Calculated properties

Calculations on TiNiSi-type PtTiGe (-0.75% equibiaxial strain in (001)) with r2SCAN yield a longest distance from Pt to its first shell of neighbours of 3.088 Å and a strain normal to the (001) plane of 0.638 %. With r2SCAN, we obtain for AgPtCa4 [C2/c] (+0.8% equibiaxial strain in (001)) a longest distance from Pt to its first shell of neighbours of 3.355 Å and a strain normal to the (001) plane of -0.496 %. Calculations on Pt5Mo3 [Pmm2] (+1.2% uniaxial strain parallel to [100]) with r2SCAN yield a longest distance from Pt to its first shell of neighbours of 2.932 Å and a mean transverse strain of -0.437 %. Calculations on PtIrRuMo3 [Amm2] (-1.2% uniaxial strain parallel to [001]) with r2SCAN yield a longest distance from Pt to its first shell of neighbours of 2.820 Å and a mean transverse strain of 0.367 %. Calculations on C10H8Cl2F2N2Pt [P-1] (at 1 GPa) with r²SCAN+D3(BJ) yield a longest distance from Pt to its first shell of neighbours of 2.006 Å and a change in volume of -6.394 %. With r2SCAN, we obtain for Pt3V2 [Immm] (+3% equibiaxial strain in (100)) a longest distance from Pt to its first shell of neighbours of 2.863 Å and a strain normal to the (100) plane of -1.391 %. With HSE06+D3, we obtain for Te2PtS6 [C2/m] (+1.5% uniaxial strain parallel to [010]) a longest distance from Pt to its first shell of neighbours of 2.381 Å and a mean transverse strain of -0.467 %. Calculations on PtNi [P2/m] (+2% uniaxial strain parallel to [001]) with PBEsol yield a longest distance from Pt to its first shell of neighbours of 2.783 Å and a mean transverse strain of -0.582 %.